{"formula": "As on Si's site near the interface of SiO2 on the polar faces of 4H-SiC", "case": "2.5 Å into the amorphous SiO2 from interface 2, the C face, (000-1), of 4H-SiC against SiO2, at a site bonded to 1 C + 3 O", "xc": "hybrid DFT (HSE06)", "remark": "one site in one model; this method missed its lab check", "E(0/-1) − EV in terms of the 4H-SiC valence band edge [eV]": 2.25, "(0/-1) level below EC of 4H-SiC [eV]": 0.88, "0/-1 CTL referenced to the VBM of amorphous SiO2 [eV]": 4.51, "E_CBM(a-SiO2) − ε(0/-1) [eV]": 2.96}